{"formula": "Ti₂InC MAX phase", "case": "(112̄0) face, 7.8 Å slab", "xc": "r2SCAN meta-GGA", "remark": "doubtful: it includes the strain energy of another functional's geometry", "surface energy [J/m2]": 2.38}
{"formula": "Zn3SSe2", "sg": "P63mc", "case": "(10-10) surface, 3.4 Å film", "xc": "RPBE", "surface energy [J/m2]": 0.21}
{"formula": "Y₃Si₂I", "sg": "P3̄m1", "case": "(112̄0) face, 4.1 Å slab", "xc": "DFT (PBEsol)", "surface energy [J/m2]": 1.09}
{"formula": "WN", "sg": "P6₃mc", "case": "(101̄0) face, 5.0 Å slab", "xc": "MACE-MPA-0 (machine-learned potential)", "surface energy [J/m2]": 1.64}
{"formula": "PdNiSi₂", "sg": "Pmn2₁", "case": "(100) face, 3.4 Å slab", "xc": "PET-OMat-S (machine-learned potential)", "surface energy [J/m2]": 1.24}
{"formula": "CdScInO₄", "sg": "R3m", "case": "(112̄0) face, 8.7 Å slab", "xc": "DFT (PBE)", "surface energy [J/m2]": 0.92}
{"formula": "BiSbSe₃", "sg": "Cc", "case": "(010) face, 11.2 Å slab", "xc": "DFT (PBE)", "remark": "doubtful: it includes the strain energy of another functional's geometry", "surface energy [J/m2]": 0.15}
{"formula": "rock-salt AgCl", "case": "(001) face, 16.3 Å slab", "xc": "PW91", "surface energy [J/m2]": 0.18}